{"compound": "Ti2FeIrSb2", "space_group": "I-42d", "method": "r²SCAN", "computed Eg [eV]": 0.00}
{"compound": "LiGeTe2", "space_group": "P-1, #2", "method": "HSE06", "computed Eg [eV]": 0.99}
{"compound": "miassite (Rh17S15)", "method": "revTPSS", "computed Eg [eV]": 0.00, "expt.": "band gap = 0 eV (a metal, no gap)"}
{"compound": "ScP5", "space_group": "P2_1/m, #11", "method": "HSE06", "computed Eg [eV]": 0.70}
{"compound": "TaV5C6", "space_group": "C2/m, #12", "method": "PBEsol", "computed Eg [eV]": 0.00}
{"compound": "indium disilicate", "space_group": "C2/m, #12", "method": "DD-RSH-CAM with spin-orbit coupling", "computed Eg [eV]": 6.58}
{"compound": "Sr3LaZnRuO8", "space_group": "Amm2, #38", "method": "HSE06", "computed Eg [eV]": 2.57}
{"compound": "Mg4Ti5SnO16", "space_group": "Cm, #8", "method": "r²SCANh", "computed Eg [eV]": 4.10}